DFT results

| Formula | Symmetry | Theory | Density of states at the Fermi energy [per eV per atom] |
|---|---|---|---|
| Mg3VRh4 | P4/mmm, No. 123 | r²SCAN | 0.52 |
| Ag3CrBr2F6 | P-1 | r²SCAN+U | 0.28 |
| Ho2Au2In | P4/mbm, No. 127 | r²SCAN | 0.58 |
| MgIrIn | Pmmm, No. 47 | r²SCAN | 0.30 |
| La5Pd2Al3 | Cmcm, No. 63 | r²SCAN | 0.76 |
| Ni2PtSe4 | Fd-3m | r²SCAN | 0.48 |
| BaSc2Pd9 | R-3m, No. 166 | r²SCAN | 0.72 |
| La3Ru8B6 | Fmmm | r²SCAN | 0.70 |